Computed values

[LAK on r2SCAN geometries] amorphous-phase InGaZnO4, O atom (bonded to 1 Ga and 2 Zn; 2.55 Å from the defect) at an O vacancy holding one H (charge -1; as H on metal; the missing O was bonded to 2 In, 1 Ga and 1 Zn; nearest metals In at 1.8 Å, Zn at 1.9 Å, Ga at 2.3 Å, In at 2.6 Å and Zn at 3.0 Å) (remark: such values missed their lab check; a learned potential made the glass; it may ionize in a larger cell; metals trap two of the electrons, and in HSE06 such forms are almost never as stable as charge +1): C_Q(¹⁷O) = 5.03 MHz
[HSE06 ΔSCF on r2SCAN+rVV10 geometries] wurtzite ZnO(10-10) face after fluorination to 11.9 F atoms per nm², surface Zn atom (bonded to O and 2 F, and to Cl of the adsorbate; 1.3 Å below the adsorbate-free surface's top heavy atom) beside reacted SiCl4 (split into Cl3Si (on O) and Cl (on Zn)), at a coverage of 0.75/nm² (remark: its lab check passed, but had no case like this; the surface is metastable, as it has a lower form; its calibration, in a metal, may not carry over; other products may be lower): Zn 2p3/2 core-level binding energy (CLBE, from the surface's pre-adsorption vacuum level, aligned to one measured peak) = 1028.92 eV
[r2SCAN+rVV10] otherwise H-covered Si(110), band of the Si-H stretch of SiH bonded to three Si (one mode per cell) beside the reacting site before the step SiH2Cl2(g) → SiHCl2* + H* (at two bonded surface atoms (bare Ge and bare Ge)), 1.3 nm² cell: average bond length for the stretching mode = 1.496 Å, Cartesian interatomic force constant along the bond = 15.7 eV/Å²
[DFT (LDA)] KTaO3 perovskite, biaxially strained (111) film, ε = -2%, space group R-3m (remark: not checked against measurements): strain energy E_strain relative to the zero-stress cell = 58.8 meV per formula unit, mean in-plane stress (positive for tension) = -7.7 GPa
[DFT-r2SCAN] 2H-moly disulfide (P6_3/mmc), complex formed by a W substitutional on Mo and a missing S atom (WMo–VS), 2H structure, lattice parameters fixed at measured values, net charge 0 (remark: such values missed their lab check, which had only other elements): sulfur 2p initial-state chemical shift in binding energy, referenced to the perfect lattice and averaged over the 2 atoms in the lower-valued of 2 distinct sets lying 4.0 Å from the centre of the defect = 0.00 eV, sulfur 2p initial-state chemical shift in binding energy, referenced to the perfect lattice and averaged over the 2 atoms in the higher-valued of 2 distinct sets lying 4.0 Å from the centre of the defect = 0.08 eV, initial-state Mo 3d core-level binding-energy shift relative to the perfect crystal, averaged over 2 atoms 4.1 Å from the defect center = -0.03 eV, initial-state S 2p core-level binding-energy shift relative to the perfect crystal, averaged over 2 atoms 4.6 Å from the defect center = 0.07 eV
[PBEsol on HSE06 geometries] monoclinic HfO2 (P21/c), Zr on Hf's site next to interstitial Cu, charge +2, spin 1/2, about C1 symmetry, nucleus: Hf with 7 O at 2.04 to 2.23 Å and 1 Cu at 2.55 Å, 2.55 Å from the atom with the most spin, the higher in isotropic coupling's size of 2 such (remark: hardly checked against measurements for such a metal; the isotropic part lacks core polarization): ¹⁷⁷Hf Fermi contact hyperfine interaction = -5.36 MHz, dipolar ¹⁷⁷Hf hyperfine coupling constant T (A∥ = a_iso + 2T) = -0.24 MHz
[r2SCAN+rVV10] a shorted capacitor of polar (Pca21) Hf0.5Zr0.5O2 (001) between Ti-ended TiN(111) electrodes, 8 cation planes thick, ordered alloy, rock-salt TiN strained to fit the film, abrupt single-domain model, polarization counted from cubic fluorite, polarized from bottom to top, with one added H atom between cation planes 4 and 5 from the bottom, one per 79 Å², neutral cell, planes counted from the interface that the polarization points away from (remark: not checked against measurements; the film became distorted at an interface): Bader charge averaged over the cations in cation plane 1 = 2.16 e, Bader charge averaged over the cations in cation plane 2 = 2.67 e, Bader charge averaged over the cations in cation plane 3 = 2.67 e, Bader charge averaged over the cations in cation plane 4 = 2.67 e, Bader charge averaged over the cations in cation plane 5 = 2.66 e, Bader charge averaged over the cations in cation plane 6 = 2.61 e
[rev-vdW-DF2] pristine Rh(111) slab, band of the symmetric Rh-N stretch of NH bonded to N and two Rh (mixed with the skeletal bend at NH bonded to N and two Rh; skeletal bend at Rh bonded to N and 9 Rh; one mode per cell) at the reacting site after the step N2H4 → NHNH2* + H* (N2H4 dissociates at a bond to H), cell covering 1.0 square nanometres (remark: the product may have lower forms): average bond length for the stretching mode = 2.071 Å
[DFT-r2SCAN] excess Ga atom in non-crystalline Ti47N33O20, geometry-optimized from the largest cavities, site average (remark: not checked against measurements; a learned potential made the glass; the glass settled further at some sites): insertion energy relative to bulk Ga = 1.50 eV
[HISS] hexagonal La2O3 (P-3m1), Sn on La's site, net spin 1 μB at charge -2 and 0 μB at charge -3 (remark: one charge is never the lowest (negative U); the same atoms are lower as another defect): total mass-weighted distortion ΔQ (-2/-3) = 4.06 amu^½ Å, largest single-atom relaxation between charge states -2 and -3 = 0.23 Å
[rev-vdW-DF2] CpZrCl3(ads) + Al(CH3)2(ads) → CpZrCl2(ads) + Al(CH3)2Cl(ads) on Al-terminated D0_23 ZrAl3(110) (remark: this method puts whole depositions too far uphill): ΔE of reaction with adsorbates at infinite separation = -0.53 eV
[DFT-r2SCAN] Ga2O3 monolayer (α-In2Se3 prototype), relaxed from a polar starting structure with the fourfold-coordinated metal at the bottom and the sixfold-coordinated one on top (remark: not checked against measurements): lattice constant = 3.045 Å, thickness t between the top and bottom planes of atoms = 4.47 Å, height of the central anion above the average metal height = 0.243 Å, out-of-plane polarization P_2D (positive upward) = -25.12 pC/m, ΔV (vacuum above minus vacuum below) = -2.837 V